Simulation summary

- amorphous indium gallium zinc oxide with an atomic ratio of In:Ga:Zn = 5:1:6, In atom (neighbours O at 2.01, 2.08, 2.18, 2.23 and 2.24 Å; nearest metal Zn at 2.93 Å; 5.02 Å from the defect) at an O vacancy (charge +1; the missing O was bonded to 1 In, 1 Ga and 2 Zn; nearest metals Zn at 1.8 Å, Zn at 1.8 Å, In at 2.6 Å, Ga at 2.9 Å and Zn at 3.5 Å): HSE06 on r²SCAN geometries (remark: not checked against measurements; a learned potential made the glass; it may ionize in a larger cell; this method's Ga and In couplings were 30 to 70% too small in two measured radicals; the isotropic part lacks core polarization; this form is never the stable one in HSE06) a_iso(¹¹⁵In) 77.6 MHz, principal ¹¹⁵In hyperfine coupling constant of least magnitude 74.7 MHz, ¹¹⁵In hyperfine coupling tensor principal component (intermediate in magnitude) 74.7 MHz, largest-magnitude eigenvalue of the In-115 hyperfine matrix 83.5 MHz
- In_B in free-standing monolayer h-BN: r²SCAN+rVV10 + SOC (remark: such values missed their lab check) acceptor level (0/1-) above Ev 2.45 eV, (0/-1) charge transition level relative to the vacuum level -3.59 eV
- Σ3 (111) twin boundary in B20 CoSi: RPBE (remark: not checked against measurements) grain boundary energy per unit area 1.139 J/m^2
- electron-induced dipolar dissociation of gaseous HfCl3(OSiH3) into HfCl3⁺ and SiH3O⁻: r²SCAN-D4//ωB97X-D3(BJ) (remark: not checked against measurements) Eth (thermochemical, 0 K) 10.62 eV
- HfO2 (Pca21), Zr migration by the interstitial mechanism, path: the lowest for long-range travel along one line, charge +4: DFT (PBEsol) (remark: depends on the cell's size; not checked against measurements) migration barrier 2.64 eV
- cobalt disilicide (CoSi2) (Fm-3m), carbon atoms randomly occupying silicon lattice sites, Si-site fraction 4%, overall site fraction 2.9/100: DFT (PBEsol) (remark: many defects may have changed form on relaxing) mass density 5.12 g/cm3, ΔV/V0 vs. the defect-free crystal with equal site count (uncertainty ≥ 0.5 percentage points) -1.7 %
- gaseous GaMe2(Me-amd), name: (N,N'-dimethylacetamidinato)dimethylgallium: ωB97X-D3(BJ) energy of zero-point vibrations 5.550 eV
- a 5-atom Sn cluster on bare Si(100), with buckled dimers (p(2×2)), unreacted with the surface: r²SCAN+rVV10 (remark: this method missed its lab check; the flat form isn't level) energy of the heaped or upright form less the flat-lying form 1.48 eV
- amorphous SiO2 with 4.1 OH groups/nm², C atom (in C8H20HfO4; bonded to 2 H, O and C; C-O 1.41 Å, C-C 1.52 Å; one of 3 alike) of reacted Hf(OEt)4 (split into C6H15HfO3 (on O) and C2H5O (on Si)), adsorbed at a surface density of 0.34 × 10¹⁴ per cm²: r²SCAN ΔSCF on r²SCAN+rVV10 geometries (remark: not checked against measurements; one small patch, and a learned potential made the glass; the surface is metastable, as it has a lower form; other products may be lower) core-level C 1s binding-energy shift (relative to C bonded to 2 H, O and C in gaseous Hf(OEt)4) -0.44 eV, initial-state part of the C 1s shift (relative to C bonded to 2 H, O and C in gaseous Hf(OEt)4) 0.12 eV, final-state (screening) part of the C 1s shift (relative to C bonded to 2 H, O and C in gaseous Hf(OEt)4) -0.56 eV
- porous organosilicate glass (SiCOH) with a CH3:Si ratio of 2:3 (Si27C18O45H54 model), one Xe atom, lowest-energy interstitial site of one cell, centre 2.95 Å from the nearest pristine host atom, shortest contact with the host Xe···H 3.23 Å: PBE0-D3(BJ) on r²SCAN+rVV10 geometries (remark: not checked against measurements; the glass is a bond-switching model) dissolution energy (referenced to the free gas, negative if favorable) -0.34 eV
- HfO2-covered Si(001), O atom (bonded to 3 Hf at 2.10 to 2.14 Å; 3.4 Å from the defect's centre; 2.3 Å into the amorphous HfO2 from the interface) at a Si dangling bond (backed by three Si) with P in place of the Si (charge 0; 0.5 Å into the Si from the interface) in a stack: HSE06 ΔSCF (remark: atoms' shifts narrowly missed their lab check; one small model of the interface) O 1s core-level shift relative to the same atom in the defect-free structure -0.02 eV
- clean (110) surface of copper, reaction SiMe3(NMe2) → C5H14NSi* + H* (by C-H scission; SiMe3(NMe2) = (dimethylamino)trimethylsilane), supercell area 1.08 nm², p_gas = 10 Pa: transition-state theory on optB88-vdW//r²SCAN+rVV10 (remark: r2SCAN+rVV10 missed its lab check on sticking probabilities; assumes that the H is carried off) log10 of the site-normalised net rate (s⁻¹) at 150 °C, parallel reactions not considered -2.3, log10 of the site-normalised net rate (s⁻¹) at 250 °C, parallel reactions not considered -2.3, log10 of the site-normalised net rate (s⁻¹) at 350 °C, parallel reactions not considered -2.2, log10 of the site-normalised net rate (s⁻¹) at 450 °C, parallel reactions not considered -2.1